## wurtzite GaN [P6$_{3}$mc], Pd on the Ga site (Pd$_{Ga}$), spin state with total moment 2 μB for defect charge +1 and 3 μB for defect charge 0
HSE06 results
remark: such values missed their lab check
PL FWHM (0 K, electron capture, initial charge +1): 0.41 eV

## cyclo[C(CH$_{2}$CH$_{3}$)(SiI$_{3}$)CHCHCHCH](ad) → C2H5C5H4(ad) + SiI$_{3}$(ad) reaction on the Ni termination of δ-Ni$_{2}$Si(100) (unit cell with b < a < c)
optB88-vdW//rev-vdW-DF2 results
remark: not checked against measurements
reaction energy relative to isolated adsorbed species, without coadsorbate interactions: -2.23 eV

## polar orthorhombic (Pca21) HfO2 with Ce on 12.5% of the cation sites, with the dopants filling adjacent cation planes in turn, normal to the polar phase's c axis, stress-free, Hf28Ce4O64 cell, single domain, axis 1 the long one and 3 along the polarization as counted from fluorite
HSE06 results
remark: not checked against measurements
piezoelectric modulus e$_{33}$: -1.36 C m⁻²
piezoelectric modulus e$_{31}$: -1.80 C m⁻²
piezoelectric modulus e$_{32}$: -1.51 C m⁻²
piezoelectric modulus e$_{15}$: -0.25 C m⁻²
piezoelectric modulus e$_{24}$: 0.51 C m⁻²

## bare Pt(111) surface, one impact of a neutral 6.8 eV Xe atom, polar angle of incidence 45°, impact parameters of 1.40 Å and 1.12 Å with respect to two first-layer Pt atoms, surface temperature 0 K, evaluated when the force on the projectile peaks
r2SCAN molecular dynamics results
remark: one trajectory, not a mean
net force on the projectile: 8.1 eV/Å
instantaneous distance of the projectile from the nearest platinum atom: 2.29 angstrom
projectile depth below the topmost host atom (negative if above): -1.78 angstrom
projectile kinetic energy: 3.43 eV

## Si-N hydrolysis in Si(OH)$_{3}$-NH$_{2}$ (SiN cluster model, aqueous, ethylenediamine-assisted), 1 M etchant, 3 more waters treated explicitly, associative channel
PBE0-D3(BJ)/SMD//B3LYP-D4 results
remark: this method missed its lab check; ωB97M-V's Si-N barriers are far below those from measured etch rates
maximum Gibbs energy rise from the reactants or any minimum to a later transition state at 25 °C: 41.9 kJ/mol
log10(k$_{Eyring}$/s⁻¹) per bond at 25 °C with 1 mol/L etchant: 5.5

## amorphous 2:1:1 indium-gallium-zinc oxide, Ga atom (bonded to 4 O; 3.72 Å from the defect) at interstitial H (charge -1; as H on metal; nearest metals Zn at 1.7 Å, Zn at 1.7 Å, In at 2.5 Å, Ga at 3.0 Å and Zn at 3.2 Å)
r2SCAN results
remark: not checked against measurements; a learned potential made the glass; usually not the lowest form at this charge; without the cell's charged background, about 0.2 eV higher per unit of positive charge; with the core hole its sign may differ
Ga 1s XPS binding energy shift (initial-state approximation) referenced to the mean of all Ga sites in the defect-free film: -0.36 eV
Ga 1s binding energy shift without final-state effects, relative to the same atom in the absence of the defect: -0.11 eV

## bare β-Ga2O3(010), reaction Ga* + Hacac(g) → Ga(acac)* + H* (on O) at a top Ga atom (originally bonded to 3 O), 1.37 nm² cell
ωB97M-V//r2SCAN+rVV10 results
remark: not checked against measurements; the surface is metastable, as it has a lower form
ligand-uptake reaction energy: -3.40 eV

## gas-phase reaction WF4 → WF3 + F
a collision-limit estimate on PBE0-D3(BJ) results
remark: not checked against measurements
common logarithm of an upper bound on the high-pressure-limit rate constant in s⁻¹ at 200 °C: -36.6
common logarithm of an upper bound on the high-pressure-limit rate constant in s⁻¹ at 300 °C: -27.1
common logarithm of an upper bound on the high-pressure-limit rate constant in s⁻¹ at 400 °C: -20.5

## amorphous In-Zn oxide (In:Zn = 1:1), Zn atom (neighbours O at 1.87, 1.90, 2.11 and 2.37 Å; nearest metal In at 3.15 Å; 1.92 Å from the defect) at an O vacancy (charge +1; the missing O was bonded to 1 In and 3 Zn; nearest metals In at 1.8 Å, Zn at 1.9 Å, Zn at 2.2 Å, Zn at 2.6 Å and Zn at 3.3 Å)
LAK on r2SCAN geometries results
remark: a learned potential made the glass; it may ionize in a larger cell; this form is never the stable one in HSE06
local s spin magnetization inside the PAW sphere: 0.002 electrons
p spin population ρ$_{p}$ inside the atom's PAW sphere: 0.010 electrons
d-projected spin population within the atomic PAW sphere: 0.013 electrons

## bare Ru(0001) surface, reaction [C6H17N2Si]* + Ta(NMe2)5 → NMe2* + [C6H17N2Si]Ta(NMe2)4* (Ta(NMe2)5 = pentakis(dimethylamido)tantalum) at a full inhibitor layer of bis(dimethylamino)dimethylsilane (bound by SiMe2(NMe2)2 → SiC6H17N2* + ½ H2; 1.9 per nm²), 10 Pa gas pressure, 1.57 nm² cell
transition-state theory on optB88-vdW//r2SCAN+rVV10 results
remark: not checked against measurements; from a constrained structure, not a true saddle; the final products' energy is unknown; with estimated vibrations
log10 of the net rate per site in s⁻¹ at 150 °C, ignoring competing reactions: -35.7
log10 of the net rate per site in s⁻¹ at 250 °C, ignoring competing reactions: -30.2
log10 of the net rate per site in s⁻¹ at 350 °C, ignoring competing reactions: -26.4

## interstitial molecular O$_{2}$ in amorphous indium gallium oxide (In:Ga = 1:2)
HISS results
remark: a learned potential made the glass; not checked against measurements, and a related check on crystals missed
standard deviation over sites beside voids of the effective correlation energy U: 0.44 eV

## Σ19 (32-50)[0001] symmetric tilt grain boundary in hcp Zr
r2SCAN results
remark: not checked against measurements; r2SCAN puts another bulk phase lower; a lower structure may exist; the work of separation may be too high; may not be converged; may depend on the cell's size
ideal work of separation: 3.13 J/m²

## elementary step MoO$_{2}$NCl* + H* → MoO$_{2}$N* + HCl* on β-Mo$_{2}$N(001) with mixed Mo/N termination
r2SCAN+rVV10//rev-vdW-DF2 results
remark: this method puts whole depositions too far uphill
reaction energy relative to isolated adsorbed species, without coadsorbate interactions: 1.96 eV

## amorphous 2:2:1 indium-gallium-zinc oxide, O atom (bonded to 3 In and 1 Ga at 1.89 to 2.46 Å), defect-free, melt-quenched sample 4
LAK on r2SCAN geometries results
remark: such values missed their lab check; a learned potential made the glass
¹⁷O quadrupole coupling constant (C_Q): 3.02 MHz

## Al(CH3)2Cp adsorbed on Al-terminated RuAl(100)
r2SCAN+rVV10//rev-vdW-DF2 results
remark: the same calculation in rev-vdW-DF2 missed its lab check on binding energies
adsorption free energy in the harmonic approximation at 200 °C and 10 Pa: -0.10 eV
adsorption free energy in the harmonic approximation at 300 °C and 10 Pa: 0.22 eV
adsorption free energy in the harmonic approximation at 400 °C and 10 Pa: 0.53 eV

## gaseous Nb(NtBu)Cl2, name: (tert-butylimido)dichloroniobium
ωB97X-D3(BJ) results
Nb-N internuclear distance: 1.722 angstrom
center-to-ligand Nb-Cl separation: 2.315 angstrom
angle subtended at Nb by two Cl atoms: 134 °
chlorine–niobium–nitrogen angle: 113 °

## SiHCH$_{3}$(ads) → CH$_{3}$(ads) + SiH(ads) on W(110)
harmonic transition-state theory on RPBE//rev-vdW-DF2 results
log10 of the forward rate constant in s⁻¹ at 200 °C: -0.8
log10 of the forward rate constant in s⁻¹ at 300 °C: 1.4
log10 of the forward rate constant in s⁻¹ at 400 °C: 3.1
lg(k$_{rev}$/s⁻¹) at 300 °C, site-normalised, unit coverages: 3.8

## clean α-Al$_{2}$O$_{3}$(0001) surface, band of the rock of CH3 bonded to Si (mixed with the antisymmetric Si-C stretch of CH3 bonded to Si; the 3rd highest in wavenumber of 3 such; 2 modes per cell) at the reacting site after the step SiMe3(NMe2) → SiMe3* + NMe2*, cell area 1.4 nm²
PBEsol results
remark: such values missed their lab check in r2SCAN+rVV10; the product may have lower forms
harmonic freq. (intensity-weighted avg.): 691 cm⁻¹

## gaseous W(C2HF2N)(CO)5 (C2HF2N has SMILES [C-]#[N+]C(F)F), from the crystal with space group P-1, 2 formula units per primitive cell, hypothetical packing copied from the Cr analogue
rev-vdW-DF2 results
dipole moment μ: 2.05 D
mean W-C bond length: 2.055 angstrom

## reaction VOBr$_{2}$(g) → VBr$_{2}$(g) + O(g)
B2GP-PLYP-D3(BJ)//ωB97X-D3(BJ) results
remark: not checked against measurements
dissociation energy at 0 K: 6.20 eV

## H atom adsorbed on bare InAs(110), adsorbate density 0.64 nm^-2
RPBE-D3//r2SCAN+rVV10 results
remark: the same calculation in r2SCAN+rVV10 missed its lab check
electronic adsorption energy ΔE$_{ads}$, exothermic negative: -1.76 eV
adsorption energy E$_{ads}$, with ½ E(H$_{2}$) as the adsorbate reference: 0.52 eV

## H$_{2}$O_ads + O_ads → 2 OH_ads over NiSi$_{2}$(111) with Si termination
harmonic transition-state theory on optB88-vdW//rev-vdW-DF2 results
remark: the same calculation in rev-vdW-DF2 missed its lab check on barriers
base-10 logarithm of the per-site forward rate constant in s⁻¹ at 200 °C and unit coverages: 12.2
base-10 logarithm of the per-site forward rate constant in s⁻¹ at 300 °C and unit coverages: 12.2
base-10 logarithm of the per-site forward rate constant in s⁻¹ at 400 °C and unit coverages: 12.3
lg(k$_{rev}$/s⁻¹) at 300 °C, site-normalised, unit coverages: -4.6

## the reaction cyclo[CH2CH2CH2CH2CH2CH2CH2CH2]* → cyclo[CH2CH2CH2CH2CH2CH2CH2CH]* + H* on Ir(211)
harmonic transition-state theory on RPBE//rev-vdW-DF2 results
remark: the reactant is unbound in this method, so this means little
log10 of the forward rate constant in s⁻¹ at 200 °C: 9.6
log10 of the forward rate constant in s⁻¹ at 300 °C: 10.2
log10 of the forward rate constant in s⁻¹ at 400 °C: 10.6

## oxygen vacancy in TiN(001)/m-HfO$_{2}$(010)/TiN(001) stack with 3.7 extra O atoms per nm², within the monoclinic HfO$_{2}$ layer, d = 9.6 Å from the electrode's outermost plane, interface 1, 4 Hf neighbours, 9.4×10¹³ cm^-2
r2SCAN results
remark: one site in one model; includes a wider rearrangement of the stack; not checked against measurements
defect formation energy, E$_{F}$ set by the metal electrode, μ from the total energy of the O$_{2}$ molecule: 6.64 eV
E$_{scav}$ of this O onto an interior N site of the electrode, that N pushed towards or into the interface (negative = favourable): 7.56 eV
energy cost of moving oxygen from this site into an existing nitrogen vacancy in the electrode (negative when favourable): 2.29 eV
energy change on moving this site's O atom to the closer interface (negative if energetically favorable): 4.32 eV

## polar Pca2₁ phase of Hf$_{0.5}$Zr$_{0.5}$O$_{2}$ with 3.12 cat.% Ca and compensating vacancies on 1.56% of O sites, biaxially strained (0%) (001) film, single Zr$_{16}$Hf$_{15}$CaO$_{63}$ SQS, coherent polarization reversal by exchange of the polar and nonpolar spacer layers
r2SCAN+rVV10 results
remark: not checked against measurements
activation barrier for ferroelectric switching: 55.2 meV per formula unit
end-point energy difference of the switching path (final minus initial) at fixed dopant arrangement: 17.1 meV per formula unit
P$_{s}$ along c (ΔP/2): 49.6 μC/cm²

## bixbyite In$_{2}$O$_{3}$ [Ia$\bar{3}$], F in an interstitial position (F$_{i}$), defect charge of -1
r2SCAN results
remark: such values missed their lab check, which had only other elements
In 3d ΔBE (initial state, defective minus perfect crystal, 3-atom average at 2.2 Å from the defect center): -0.37 eV
initial-state ΔBE(In 3d) vs. defect-free crystal (single atom at r = 2.4 Å from defect center): -0.20 eV
In 3d ΔBE (initial state, defective minus perfect crystal, 2-atom average at 3.8 Å from the defect center): -0.37 eV
In 3d ΔBE (initial state, defective minus perfect crystal, 2-atom average at 4.2 Å from the defect center): -0.43 eV

## dissociation of adsorbed MoO$_{2}$Cl into adsorbed MoO$_{2}$ and Cl on Mo/Si-terminated tetragonal MoSi$_{2}$(110)
optB88-vdW//rev-vdW-DF2 results
remark: this method puts whole depositions too far uphill
reaction energy relative to isolated adsorbed species, without coadsorbate interactions: 0.00 eV

## a-InGaZnO$_{4}$ model prepared by cooling at 270 K/ps, O atom (bonded to 2 Ga and 1 Zn; 3.09 Å from the defect) at interstitial H (charge -1; as H on metal; nearest metals Ga at 1.7 Å, Ga at 1.8 Å, Ga at 2.5 Å, In at 2.8 Å and Ga at 3.2 Å)
r2SCAN results
remark: such values missed their lab check; a learned potential made the glass; usually not the lowest form at this charge; includes a lasting rearrangement of the glass
¹⁷O quadrupole coupling constant (C_Q): 5.58 MHz
asymmetry parameter η of the electric field gradient tensor: 0.42

## gas-phase reaction InCl3 + HF → InFCl2 + HCl
PBE0-D3(BJ)//ωB97M-V results
remark: not checked against measurements; the saddle lies below the separated products; the barrier from the reactants' complex may be much higher
single-step enthalpy barrier at 298 K from separated reactants: 6.5 kJ/mol

## transition state 3 of the TiF$_{3}$-OTi(OH)$_{3}$ + HF$_{2}$⁻ reaction in water (Ti–O scission pathway, cluster model of TiO$_{2}$), 3 further explicit waters, etchant at 1 mol/L, a path on which the metal first binds the new group; at this point: H transfer
B3LYP-D4/C-PCM results
Ti–O_LG distance (LG: leaving group): 2.079 angstrom
modulus of the imaginary frequency ω$_{i}$: 711 cm⁻¹

## gas-phase dissociation HfCl3(Me-amd)⁻ → HfCl2(Me-amd)⁻ + Cl, Me-amd: N,N'-dimethylacetamidinato
ωB97M-V//ωB97X-D3(BJ) results
remark: not checked against measurements
D(0 K): 5.17 eV

## OH-terminated α-quartz SiO$_{2}$(0001) (geminal silanols, 9.7 OH/nm²), etch step (*O)SiF3 + COF2(g) → *OCOF + SiF4(g) (COF2 breaking the last Si-O back bond; once the site has reacted with 1 HF), 1.44 nm² surface cell
HSE06-D3(BJ)//r2SCAN+rVV10 results
remark: r2SCAN+rVV10 missed its lab check on barriers; includes a rearrangement after desorption
effective activation energy E$_{a}$,eff (largest rise from any state to any subsequent state, desorption included): 3.04 eV